Calculated properties

r2SCAN meta-GGA gives N on O's site next to a vacancy of O in monoclinic HfO2 [P21/c] (charge +1, on the O site with 3 Hf at 2.04 to 2.14 Å and the O site with 4 Hf at 2.14 to 2.25 Å) (remark: such values missed their lab check) a defect-induced change in the 1s binding energy of one oxygen atom 2.6 Å from the center of the defect (initial-state model, relative to the perfect crystal) of 0.08 eV, a defect-induced change in the 1s binding energy of one oxygen atom 2.7 Å from the center of the defect (initial-state model, relative to the perfect crystal) of 0.20 eV, a defect-induced change in the 1s binding energy of one oxygen atom 2.8 Å from the center of the defect (initial-state model, relative to the perfect crystal) of 0.09 eV, an initial-state O 1s BE shift vs. pristine bulk (one atom at 2.9 Å from the defect center, lower-valued of 2 distinct environments there) of 0.42 eV, an initial-state O 1s core-level binding energy shift relative to the pristine crystal for an atom 2.9 Å from the defect center (higher value of 2 inequivalent site types at that distance) of 0.48 eV and an initial-state O 1s BE shift vs. pristine bulk (one atom at 3.0 Å from the defect center, lower-valued of 2 distinct environments there) of 0.18 eV.